Computed values

cadmium(II) selenide in F-43m, shear plane (111), shear direction [1-10], remaining stresses zero by r²SCAN -> length of the most stretched Cd–Se bond at 36.8% shear strain 2.712 Å, length of the most stretched Cd–Se bond at 38.5% shear strain 2.717 Å